Simulation summary

junction between SiGe (Ge content 15.625%) and Si, strained to Si (110) | HSE06 + SOC | CBM of Si relative to Si0.84375Ge0.15625: -0.0412 eV | VBM of Si0.84375Ge0.15625 relative to Si: 0.171 eV | calculated band gap Eg of Si0.84375Ge0.15625: 0.993 eV | calculated band gap Eg of Si: 1.12 eV